{"compound": "La2Rh3PdP4", "space_group": "P-4m2", "method": "r2SCAN meta-GGA", "μ0M [T]": 0.013, "spin polarisation at the Fermi level [%]": 1}
{"compound": "Y5ZrCu4", "space_group": "P4/mmm", "method": "r2SCAN meta-GGA", "⟨V_Bader⟩(Y) [Å³]": 17.5, "⟨V_Bader⟩(Zr) [Å³]": 34.2, "⟨V_Bader⟩(Cu) [Å³]": 24.9}
{"compound": "C6H4O2N2", "space_group": "P-1", "method": "r2SCAN+rVV10", "K/G": 2.01, "P-wave velocity VP [km s⁻¹]": 3.61, "transverse sound velocity [km s⁻¹]": 1.98, "average speed of sound [km s⁻¹]": 2.20, "Debye temperature (ΘD) [K]": 304, "κph,min [W/(m K)]": 0.91}
{"compound": "RbKGeSeS2", "space_group": "C2/m", "method": "r2SCAN+rVV10 shifted to the HSE06 gap", "nb(589 nm)": 1.96, "n at 589 nm along the indicatrix axis 23° from the crystallographic c axis": 2.09, "principal refractive index at 589 nm (14° from a)": 2.13}
{"compound": "Nb6FeIr", "space_group": "Pm-3", "method": "r2SCAN meta-GGA", "Nb 4d orbital occupancy per atom": 4.3, "band center ε_4d − EF of occupied Nb states [eV]": -2.18, "Fe 3d orbital occupancy per atom": 6.6, "band center ε_3d − EF of occupied Fe states [eV]": -2.63, "Ir 5d orbital occupancy per atom": 7.8, "band center ε_5d − EF of occupied Ir states [eV]": -3.53}
{"compound": "MgZrAl", "space_group": "P-62m", "method": "r2SCAN meta-GGA", "average interband ε₂ between 800 and 2500 nm": 36}
{"compound": "B19 AuCd", "space_group": "Pmma", "method": "r2SCAN meta-GGA", "D(EF) [per eV per atom]": 0.25}
{"compound": "Ag3TeI", "space_group": "R3", "method": "r2SCAN+rVV10", "mh (∥ ab) [m_e]": 1.1, "mh* (∥ c) [m_e]": 0.68}
{"compound": "Sc2MnFeSi2C", "space_group": "Cm", "method": "r2SCAN meta-GGA", "minimum iron–carbon bond distance d_min [Å]": 1.82, "minimum manganese–carbon bond distance d_min [Å]": 1.82, "minimum iron–silicon bond distance d_min [Å]": 2.30, "minimum manganese–silicon bond distance d_min [Å]": 2.32, "minimum scandium–carbon bond distance d_min [Å]": 2.38}
{"compound": "Hf2AuC", "space_group": "P63/mmc", "method": "r2SCAN meta-GGA", "optical absorption per unit volume of a small spherical particle in water between 400 and 700 nm [μm²/μm³]": 18, "optical absorption per unit volume of a small spherical particle in water between 700 and 1350 nm [μm²/μm³]": 6.6}
{"compound": "V12MnGa3", "space_group": "Pmmm", "method": "r2SCAN meta-GGA", "cell volume per atom [A^3/atom]": 13.3}
{"compound": "NiTeF2", "space_group": "R-3m", "method": "r2SCAN+U+rVV10", "optical absorption per unit volume of a small spherical particle in water between 400 and 700 nm [μm²/μm³]": 21, "optical absorption per unit volume of a small spherical particle in water between 700 and 1350 nm [μm²/μm³]": 0.57}
{"compound": "LiNb3O8", "space_group": "Cmcm", "method": "r2SCAN meta-GGA", "remark": "elastically unstable", "11 component of the elastic stiffness tensor in Voigt notation [GPa]": 225, "12 component of the elastic stiffness tensor in Voigt notation [GPa]": 54.0, "13 component of the elastic stiffness tensor in Voigt notation [GPa]": 60.9, "22 component of the elastic stiffness tensor in Voigt notation [GPa]": 143, "23 component of the elastic stiffness tensor in Voigt notation [GPa]": 89.3, "33 component of the elastic stiffness tensor in Voigt notation [GPa]": 170}
{"compound": "PdCrS2", "space_group": "P63/mmc", "method": "r2SCAN meta-GGA", "minimum palladium–sulfur bond distance d_min [Å]": 2.28, "minimum chromium–sulfur bond distance d_min [Å]": 2.33}
{"compound": "C16H12CdN10O6", "space_group": "P-1", "method": "r2SCAN+rVV10", "24 component of the elastic stiffness tensor in Voigt notation [GPa]": 4.2, "25 component of the elastic stiffness tensor in Voigt notation [GPa]": -3.2, "26 component of the elastic stiffness tensor in Voigt notation [GPa]": -2.0, "34 component of the elastic stiffness tensor in Voigt notation [GPa]": -0.1, "35 component of the elastic stiffness tensor in Voigt notation [GPa]": 1.1, "36 component of the elastic stiffness tensor in Voigt notation [GPa]": -0.9}
{"compound": "Pd5CuAg2", "space_group": "I4/mmm", "method": "r2SCAN meta-GGA", "reflectance at 450 nm [%]": 54, "reflectance at 550 nm [%]": 61, "reflectance at 633 nm [%]": 65, "reflectance at 650 nm [%]": 66}
{"compound": "Rb6OBr4", "space_group": "R-3c", "method": "r2SCAN+rVV10", "bulk elastic modulus [GPa]": 15}
{"compound": "IrGaGe2", "space_group": "Cmcm", "method": "r2SCAN meta-GGA", "D(EF) [per eV per atom]": 0.19}
{"compound": "Lu5Ge3C", "space_group": "P63/mcm", "method": "r2SCAN meta-GGA", "average interband ε₂ between 800 and 2500 nm": 22}
{"compound": "C17H17NO", "space_group": "P21", "method": "r2SCAN+rVV10 shifted to the HSE06 gap", "direct absorption edge (α = 1 μm⁻¹) [eV]": 3.70, "calculated optical absorption onset relative to Eg [eV]": 0.02, "direct absorption edge (α = 10 μm⁻¹) [eV]": 3.87, "direct-transition absorption coefficient α(589 nm) [per μm]": 0.00, "ideal solar conversion efficiency of a 0.5 micron thick PV cell without phonon-assisted absorption [%]": 0.5}
{"compound": "BaFeSi4O10", "space_group": "P4/ncc", "method": "r2SCAN+U", "dE_g/dP [meV/GPa]": 9.9, "calculated derivative of the band gap with respect to ln V [eV]": -0.83, "volume dependence of the magnetic moment, ∂ln m/∂ln V": -0.01, "K [GPa]": 83.4, "expt.": "bulk modulus = 62 GPa (gillespite I (tetragonal), single crystal, isothermal, static compression)"}
{"compound": "Ba(O2)F3", "space_group": "P-1", "method": "r2SCAN+rVV10", "calculated smallest direct gap [eV]": 1.37}
{"compound": "demicheleite-(Cl) (BiSCl)", "space_group": "Pnma", "method": "r2SCAN+rVV10", "shear modulus [GPa]": 11.9, "Young's modulus (Y) [GPa]": 31.0, "Poisson's coefficient ν": 0.30, "ρ_calc [g cm⁻³]": 5.95, "K [GPa]": 24.2, "Ranganathan–Ostoja-Starzewski anisotropy index": 2.5, "expt.": "density = 6.04 g/cm³ (298 K, X-ray)"}
{"compound": "Cs2U2PuTe6", "space_group": "C2/m", "method": "r2SCAN+rVV10", "electric field gradient (EFG) Vzz at cesium nuclei [×10²¹ V/m²]": -7.76, "EFG asymmetry (Cs)": 0.08, "magnitude of the Cs quadrupole coupling constant [MHz]": 0.643, "maximum cesium nuclear quadrupole resonance (NQR) frequency [MHz]": 0.138}